First-principles data

r2SCAN predicts that LiSiBO4 (R3, #146) (remark: without LO-TO splitting) has a highest phonon wavenumber at q = 0 (without LO–TO splitting) of 1158 cm-1.